Calculated properties

## monoclinic AuTlBr4 [C2/m], (010) plane strained biaxially by -1.5%
DFT (LDA) results
remark: doubtful: differences from other cells or methods may come from unequal k-meshes, smearings or other settings
softest optical mode frequency at q = 0 (negative if unstable): 37.69 cm⁻¹

## tetragonal SrHg2In2 [I4/mmm]
DFT (r2SCAN) results
softest optical mode frequency at q = 0 (negative if unstable): 31.34 cm⁻¹

## triclinic AgGaCl3Br [P1], uniaxially strained by -2% along [100]
PET-OMAD-S (machine-learned potential) results
softest optical mode frequency at q = 0 (negative if unstable): 31.22 cm⁻¹

## rhombohedral Pt3Cu2 [R-3m], P = 16 GPa
DFT (PBEsol) results
softest optical mode frequency at q = 0 (negative if unstable): 53.34 cm⁻¹

## orthorhombic NbCo2 [Immm]
DFT (PBEsol) results
softest optical mode frequency at q = 0 (negative if unstable): 155.0 cm⁻¹

## monoclinic SbInS3 [P2_1/m]
DFT (PBEsol) results
softest optical mode frequency at q = 0 (negative if unstable): 54.77 cm⁻¹
average electronic part of the relative permittivity: 11.81
mean long-wavelength refractive index: 3.436

## HfNbO4 [I-4m2]
vdW-DF3-opt2 results
softest optical mode frequency at q = 0 (negative if unstable): 126.9 cm⁻¹

## cubic WMoCoAl [F-43m]
DFT (r2SCAN) results
softest optical mode frequency at q = 0 (negative if unstable): 163.6 cm⁻¹

## orthorhombic KAlSeTe [I2_12_12_1]
PET-MAD-S 1.6 (machine-learned potential) results
softest optical mode frequency at q = 0 (negative if unstable): 43.34 cm⁻¹

## K2H2SSe [Pm]
DFT (r2SCAN) results
softest optical mode frequency at q = 0 (negative if unstable): 46.59 cm⁻¹
average electronic part of the relative permittivity: 2.832
mean long-wavelength refractive index: 1.683

## tetragonal CaZn2Al2 [P4/nmm]
hybrid DFT (HSE06) results
softest optical mode frequency at q = 0 (negative if unstable): 79.36 cm⁻¹

## orthorhombic LaAt3 [Cmcm]
HSE06+D3(BJ) results
softest optical mode frequency at q = 0 (negative if unstable): 38.94 cm⁻¹

## cubic Au3VSe4 [P-43m]
DFT (LDA) results
softest optical mode frequency at q = 0 (negative if unstable): 32.88 cm⁻¹

## orthorhombic MnCoPtNi [Pmmm], (001) plane strained biaxially by -1.5%
MACE-MPA-0 (machine-learned potential) results
softest optical mode frequency at q = 0 (negative if unstable): 145.0 cm⁻¹

## orthorhombic Sr2Bi2O7 [Imma], (010) in-plane biaxial strain of +1%, no out-of-plane cell relaxation
MACE-MPA-0 (machine-learned potential) results
softest optical mode frequency at q = 0 (negative if unstable): 36.58 cm⁻¹

## tetragonal Sc3AgAl2 [P4/mmm], cell parameters taken from Sc3CuAl2
DFT (r2SCAN) results
softest optical mode frequency at q = 0 (negative if unstable): 101.1 cm⁻¹